Calculated properties

Calculations on orthorhombic HfTi3O8 in Cmmm (+1.5% biaxial strain parallel to (010), zero out-of-plane strain) with PBEsol (remark: doubtful) yield an average electron effective mass of 1.04 m_e.
Calculations on hexagonal MgHgSe2 in P-6m2 with LDA (remark: doubtful: it includes the strain energy of another functional's geometry) yield a heat of formation of -0.62 eV atom⁻¹.
Experiment gives CsCuCl3 (hexagonal, P6122) at ambient pressure an ordered moment of 0.58 μB (for Cu, 4.2 K). Calculations on high-temperature hexagonal cesium copper trichloride in P6_3/mmc (at a pressure of 1 GPa) with PBE yield a density of states N(E) averaged over approximately E_F ± 0.2 eV of 0.765 states/eV per atom, a spin polarisation of the electronic states near the Fermi level of -97.04 % and a maximum spin magnetic moment on a single atom of 0.528 μB.
With MACE-MPA-0 (machine-learned potential), we obtain for TlSbSn2O6 in Amm2 (remark: without LO-TO splitting) a highest phonon wavenumber at q = 0 (without LO–TO splitting) of 636 1/cm.
With PBE, we obtain for tetragonal PrCuMnBi2 in P4/nmm a lattice constant a of 4.645 Å and a lattice parameter c of 11.44 Å.
With PBEsol, we obtain for tetragonal ScInN2 in P-4m2 a hole effective mass (harmonic mean over directions) of 1.116 m_e, a G_VRH of 44.24 GPa, a Young's modulus E in the Hill approximation of 120.2 GPa, a C11 of 232.1 GPa and a C12 of 76.33 GPa.
With PBEsol, we obtain for gallium antimonide (under uniaxial strain of +1% in the [001] direction) an average volume per atom of 28.7 Å^3/atom.
Calculations on Pb4SnSe5 in I4/mmm (+1.5% biaxial strain in the (001) plane) with PBEsol yield an average volume per atom of 28.8 Å^3/atom.
Calculations on trigonal Zr2VSnSe8 in P-3m1 with PBE+D3(BJ) yield a density of 5.846 g/cm3, an average nearest-neighbor distance of 2.649 Å, a lattice constant a of 3.692 Å, a lattice parameter c of 23.67 Å and an average distance from the Zr site to its 6 nearest neighbors of 2.678 Å.
Calculations on cubic titanium in Im-3m (at a pressure of 10 GPa) with WC yield a density of states N(E) averaged over approximately E_F ± 0.2 eV of 2.037 states/eV per atom and an average electron speed at the Fermi level of 3.252 10⁵ m/s.
With r2SCAN, we obtain for CaPbCrNbO6 in F-43m (on the lattice of SrPbCrNbO6) a maximum spin magnetic moment on a single atom of 2.731 μB.
With GLLB-SC, we obtain for TaNbO5 in Cm (-2.25% biaxial strain in the (001) plane, other dimensions held) an average electron effective mass of 1.02 m_e.
Calculations on CoAuSn8 in C222 with PBEsol yield a density of states N(E) averaged over approximately E_F ± 0.2 eV of 0.374 states/eV per atom.
With PBE+D3(BJ), we obtain for rhombohedral WSTe in R3m ((0001)-plane biaxial strain: +1%) a ΔE vs. the undeformed cell of 2.664 meV/atom and a mean in-plane stress σ_∥ (positive = tensile) of 2.111 GPa.
With PBEsol, we obtain for Y2Ti2O3S3 in P-4m2 an average volume per atom of 16.6 Å^3/atom.
Calculations on orthorhombic NbTi3Si4 in Pmmm with PBEsol yield a density of states N(E) averaged over approximately E_F ± 0.2 eV of 0.581 states/eV per atom, a G_VRH of 44.93 GPa and a Young's modulus E in the Hill approximation of 122.5 GPa.